Simulation summary

* PbCaV2O6 (P4/mmm): GGA-PBE mass density 6.462 g/cc, ⟨d_NN⟩ 2.069 Å, cell length a 3.850 Å, c-axis lattice parameter 7.718 Å, mean Pb-site bond distance (CN = 12) 2.766 Å
* WHfO5 (Pc): GGA-PBE mass density 7.388 g/cc, ⟨d_NN⟩ 1.892 Å, cell length a 3.890 Å, lattice parameter b 3.893 Å, c-axis lattice parameter 13.34 Å, cell angle beta (conventional cell) 100.2 degrees